Simulation summary

Q: What does PET-OMAD-S (machine-learned potential) give for Na2HCl (P4/mbm)?
A: The elastic stiffness c11 is 59.66 GPa, the elastic stiffness c12 is 4.00 GPa, the elastic stiffness c13 is -1.53 GPa, the elastic stiffness c33 is 88.11 GPa and the elastic stiffness c44 is -1.24 GPa.

Task: estimate the MACE-MPA-0 (machine-learned potential) result for AgBiO2 (R-3m) (remark: doubtful: the cell is unstable against strain in DFT).
Answer: elastic stiffness c11 150.0 GPa, elastic stiffness c12 109.3 GPa, elastic stiffness c13 73.40 GPa, elastic stiffness c33 97.50 GPa and elastic stiffness c44 -15.23 GPa

Q: What does MACE-MPA-0 (machine-learned potential) give for SnTiN2 (R-3m)?
A: The elastic stiffness c11 is 237.7 GPa, the elastic stiffness c12 is 87.99 GPa, the elastic stiffness c13 is 62.45 GPa, the elastic stiffness c33 is 216.9 GPa and the elastic stiffness c44 is -16.21 GPa.

Q: What does PBEsol+D3(BJ) give for Ca2ZnP2 (I4/mmm)?
A: The elastic stiffness c11 is 94.84 GPa, the elastic stiffness c12 is 45.20 GPa, the elastic stiffness c13 is 3.09 GPa, the elastic stiffness c33 is 109.9 GPa and the elastic stiffness c44 is -31.49 GPa.

Q: What does PET-OMat-S (machine-learned potential) give for face-centered cubic molybdenum (remark: doubtful: the cell is unstable against strain in DFT)?
A: The elastic stiffness c11 is 135.0 GPa, the elastic stiffness c12 is 279.1 GPa and the elastic stiffness c44 is -11.87 GPa.

Q: What does PET-OMat-S (machine-learned potential) give for Na4Cd2CS2 (P4/mmm) (remark: doubtful: the cell is unstable against strain in DFT)?
A: The elastic stiffness c11 is 57.04 GPa, the elastic stiffness c12 is 34.38 GPa, the elastic stiffness c13 is 7.85 GPa, the elastic stiffness c33 is 36.24 GPa and the elastic stiffness c44 is 10.68 GPa.

Task: estimate the MACE-MPA-0 (machine-learned potential) result for LaAlPAs (P3m1).
Answer: elastic stiffness c11 61.34 GPa, elastic stiffness c12 36.42 GPa, elastic stiffness c13 41.67 GPa, elastic stiffness c33 100.6 GPa and elastic stiffness c44 -0.95 GPa

Q: What does DFT (PBE) give for bcc titanium (remark: doubtful: the cell is unstable against strain in DFT)?
A: The elastic stiffness c11 is 92.69 GPa, the elastic stiffness c12 is 113.1 GPa and the elastic stiffness c44 is 40.14 GPa.

Task: estimate the CHGNet 0.3.0 (machine-learned potential) result for CoPd (Pm-3m) (remark: doubtful: the cell is unstable against strain in DFT).
Answer: elastic stiffness c11 169.7 GPa, elastic stiffness c12 175.2 GPa and elastic stiffness c44 53.34 GPa

Task: estimate the PET-OMat-S (machine-learned potential) result for Ti3V5C4 (P3m1).
Answer: elastic stiffness c11 183.9 GPa, elastic stiffness c12 285.0 GPa, elastic stiffness c13 104.1 GPa, elastic stiffness c33 277.5 GPa and elastic stiffness c44 10.29 GPa

Q: What does PET-MAD-S 1.6 (machine-learned potential) give for Li2Pb (Fm-3m)?
A: The elastic stiffness c11 is 16.54 GPa, the elastic stiffness c12 is 22.43 GPa and the elastic stiffness c44 is -11.47 GPa.

Q: What does PET-MAD-S 1.6+D3(BJ) (machine-learned potential) give for PbSnPBi (R3m)?
A: The elastic stiffness c11 is 44.71 GPa, the elastic stiffness c12 is 18.08 GPa, the elastic stiffness c13 is 12.38 GPa, the elastic stiffness c33 is 20.20 GPa and the elastic stiffness c44 is -1.82 GPa.